* α-cristobalite SiO2(101) with 4.9 single silanols per nm², etch step (*NH)Si(CH3)3 + HCl(g) → *NH2 + SiCl(CH3)3(g) (HCl breaking the last Si-N back bond), 1.63 nm² cell: r2SCAN+rVV10 (remark: the saddle covers only a later part of the step; so low a frequency is only rough) lower bound on the imaginary frequency of the transition state 124 cm⁻¹